Simulation summary

Task: estimate the DFT-PBEsol result for monoclinic HgBa5 in C2/m.
Answer: formation energy from the elements -0.19 eV atom⁻¹

Task: estimate the DFT-PBEsol result for monoclinic Zn2CuCdO4 in P2/m.
Answer: formation energy from the elements -0.98 eV atom⁻¹

Task: estimate the rMS-RPBEl result for orthorhombic CdAl5Sr4 in Amm2 (remark: doubtful: it includes the strain energy of another functional's geometry).
Answer: formation energy from the elements -0.19 eV atom⁻¹

Q: What does DFT (LDA) give for monoclinic C10H4Cl2N4Se4 in P2_1/c (remark: doubtful: it includes the strain energy of another functional's geometry)?
A: The formation energy from the elements is 0.10 eV atom⁻¹.

Q: What does DFT-r2SCAN give for CsCoC4O4 in I-4?
A: The formation energy from the elements is -0.93 eV atom⁻¹.

Task: estimate the WC result for orthorhombic NbAlO4 in Cmcm (remark: doubtful: it includes the strain energy of another functional's geometry).
Answer: formation energy from the elements -2.73 eV atom⁻¹

Task: estimate the DFT-HSE06 result for tetragonal Ru2YP2 in P4/nmm (remark: doubtful: it includes the strain energy of another functional's geometry).
Answer: formation energy from the elements -1.15 eV atom⁻¹

Q: What does PET-OMat-S (machine-learned potential) give for trigonal MnYCsCl6 in P-31c?
A: The formation energy from the elements is -2.07 eV atom⁻¹.

Task: estimate the AM05 result for orthorhombic NiAg3La2 in Pmm2 (remark: doubtful: it includes the strain energy of another functional's geometry).
Answer: formation energy from the elements -0.21 eV atom⁻¹

Task: estimate the DFT-PBEsol result for hexagonal MnCo4Fe in P6/mmm.
Answer: formation energy from the elements 0.20 eV atom⁻¹

Q: What does GAM give for rhombohedral CuCo2Sc4 in R-3m (remark: doubtful: it relaxed to a cell whose proportions differ from the given one's by over 8%)?
A: The formation energy from the elements is 0.08 eV atom⁻¹.

Q: What does PET-OMAD-S (machine-learned potential) give for monoclinic Zn3Au2Sc2 in C2/m?
A: The formation energy from the elements is -0.55 eV atom⁻¹.